First-principles data

With HSE06, we obtain for interstitial chlorine at an abrupt SiO2/Si(111) interface (at a coverage of 1.95 × 10¹⁴ atoms cm⁻²) (remark: another sort of site lies lower; a lone dopant may differ; an idealized interface; this method failed its lab check) a segregation energy (from the interior of Si) of -1.85 eV. With r²SCAN, we obtain for NiSi(010)/Si(001) interface with interstitial Cl (at a coverage of 0.84 × 10¹⁴ atoms cm⁻²) (remark: another sort of site lies lower; an idealized interface; this method failed its lab check) a segregation energy (from the interior of Si) of -1.74 eV, a segregation energy (from the interior of NiSi) of -3.38 eV and a shift of the electron barrier (doped less clean) of -0.07 eV.